Simulation summary

Calculations on rock-salt LaTe with rSCAN (remark: doubtful: it includes the strain energy of another functional's geometry) yield a formation energy from the elements of -1.80 eV per atom. In experiments on it, the formation enthalpy is -279.2 kJ/mol (298 K, Knudsen effusion mass spectrometry).
Calculations on ZrSi3C2Ge2 [Cm, No. 8] with MACE-MPA-0 (machine-learned potential) yield a formation energy from the elements of 0.03 eV per atom.
With PET-OMat-S (machine-learned potential), we obtain for Sr2Zr2Bi3Cl3 [Amm2, No. 38] a formation energy from the elements of -1.07 eV per atom.
With WC, we obtain for Fe6PtNi [P4/mmm, No. 123] (remark: doubtful: it includes the strain energy of another functional's geometry) a formation energy from the elements of 0.00 eV per atom.
Calculations on L12 Fe3Pd with revPBE yield a formation energy from the elements of 0.04 eV per atom.
Calculations on AuCu [P63/mmc, No. 194] with PBEsol yield a formation energy from the elements of 0.26 eV per atom. Experimentally, AuCu (phase not stated) has a formation enthalpy of -4.46 kcal/mol (298.15 K).
Calculations on SrLa2TiO6 [R32, No. 155] with LAK (remark: doubtful: it includes the strain energy of another functional's geometry) yield a formation energy from the elements of -3.26 eV per atom.
With PBEsol, we obtain for Sr2Hg4CdIn [R-3m] a formation energy from the elements of -0.44 eV per atom.
Calculations on Cd4SnSe4Te [R3m, No. 160] with PBE yield a formation energy from the elements of -0.43 eV per atom.
With LDA, we obtain for ordered In0.5Al0.5Bi [R-3m, No. 166] a formation energy from the elements of 0.08 eV per atom.
With PBEsol, we obtain for GePbCSn [P3m1, No. 156] (remark: doubtful: it includes the strain energy of another functional's geometry) a formation energy from the elements of 0.83 eV per atom.
Calculations on Hf2Ru2AsP [P-6, No. 174] with PBE (remark: doubtful: it includes the strain energy of another functional's geometry) yield a formation energy from the elements of -0.84 eV per atom.
Calculations on TiSSe [P3m1, No. 156] with PBEsol (remark: doubtful: it includes the strain energy of another functional's geometry) yield a formation energy from the elements of -1.30 eV per atom.
Calculations on WCrP2I2 [P-6m2] with rev-vdW-DF2 yield a formation energy from the elements of 0.22 eV per atom.
With PBE, we obtain for MgCd2Zn2Se5 [C2/m, No. 12] a formation energy from the elements of -0.57 eV per atom.
With rSCAN, we obtain for ZnGeAs2 [R3m, No. 160] (remark: doubtful: it includes the strain energy of another functional's geometry) a formation energy from the elements of -0.16 eV per atom. As measured, ZnGeAs2 (I-42d) has a formation enthalpy of -73.2 kJ/mol, or -0.19 eV/atom.